formula	symmetry	method	max. long-lived d moment (PM state) [Bohr magnetons]	max. instantaneous d moment [Bohr magnetons]
NiFeSr2O6	Fm-3m, cubic	PBEsol+DMFT	3.229	3.449